## LaPd6Te2 (Cm)
GGA-PBEsol results
density of states within about 0.4 eV of the Fermi level: 0.489 states/eV per atom

## In8Co (P31m, No. 157), V_{In}^{×} (next to 9 In), 27-atom supercell
r²SCAN results
density of states within about 0.4 eV of the Fermi level: 0.557 states/eV per atom

## Co2Fe4Mn (Fmm2, No. 42)
r²SCAN results
density of states within about 0.4 eV of the Fermi level: 0.673 states/eV per atom
spin polarisation near the Fermi level: 2.42 %
largest spin moment on one atom: 2.864 μB

## HfSnPt2Se8 (C2/m), neutral Se vacancy (site 2 of 4), 24-atom cell
rVV10 results
density of states within about 0.4 eV of the Fermi level: 0.262 states/eV per atom

## Pt2Sc (Fddd, No. 70), Ni_{Pt} (next to 6 Pt and 6 Sc), 1/16 substitution
HSE12 results
density of states within about 0.4 eV of the Fermi level: 0.260 states/eV per atom

## Zn3Ni2Sr (P6/mmm, No. 191), Pd_{Ni}, 1/12 substitution
r²SCAN results
density of states within about 0.4 eV of the Fermi level: 0.476 states/eV per atom

## Ni3PdCa2As4 (P-4m2, No. 115), Au_{Pd}, 1/4 substitution
GGA-PBEsol results
density of states within about 0.4 eV of the Fermi level: 0.519 states/eV per atom

## SnGe11 (R3), Sb substituting for Sn, 1 in 4
PBEsol+D3 results
density of states within about 0.4 eV of the Fermi level: 0.168 states/eV per atom